formula	system	method	remark	ε(+2/+1) − E_VBM, InAs [eV]	(+2/+1) charge transition level below the CBM of InAs [eV]	+2/+1 CTL referenced to the VBM of amorphous HfO2 [eV]	CTL (+2/+1) depth below the a-HfO2 CBM [eV]	ε(0/-1) − E_VBM, InAs [eV]	(0/-1) charge transition level below the CBM of InAs [eV]
In on As's site near the interface of HfO2 on In-terminated InAs(001)	5.0 Å into the InAs from interface 2, the lower cation-terminated (001) face of InAs against HfO2, at a site bonded to 4 In	HSE06	one site in one model; one charge is only metastable; this method missed its lab check	-0.07	0.32	2.03	3.53	0.47	-0.22